Calculated properties

Crystal	Space group	Case	Theory	Remark	Result
LaAu4Al3	P4/mmm	-	r2SCAN	-	bulk elastic modulus 102 GPa
HfTiZr4Si4	P4/m	-	PET-OMat-S (machine-learned potential)	-	bulk elastic modulus 135 GPa
Nb₂Ag	Fmmm	at the lattice parameters of Mo₂Ag	r2SCAN+rVV10	-	DOS within ~0.2 eV of EF 0.585 states/eV per atom; average electron speed at the Fermi level 5.330 10⁵ m/s
Ni₂Al₃	I4/mmm	under uniaxial strain of -2.4% in the [100] direction	N12	-	DOS within ~0.2 eV of EF 0.255 states/eV per atom; strain-induced change in total energy 2.786 meV/atom; uniaxial stress (tension positive) -3.412 GPa
La2TaNbN4O2	Pm	on the lattice of Y2TaNbN4O2	LAK	-	CBM effective mass 0.84 m_0
Ba₂NiO₃F	P4/nmm	-	PBEsol	-	lowest optical phonon frequency at Γ (imaginary shown as negative) 41.77 cm^-1
Cs2PF6	Fm-3m	-	SevenNet-0 (machine-learned potential)	-	E_f -2.66 eV/atom
NbW₂CrN₂	P4mm	-	PBEsol	-	atomic volume 11.3 Å^3/atom
TaTiSi₃C₅	Cm	-	SevenNet-l3i5 (machine-learned potential)	-	E_f -0.13 eV/atom
NbW₄PtAl₂	Pm	-	r2SCAN	doubtful: the result may have an error that comes from the set-up or the analysis	avg. 1NN shell distance (W site) 2.774 Å
Pd₆Cu	R3̄	-	HSE06	-	atomic volume 14.6 Å^3/atom
Mg₂SnSiAs₄	I4̄	biaxially strained by +1% in the (100) plane	BLYP+D3(BJ)	-	hole effective mass (harmonic mean over directions) 0.223 m_0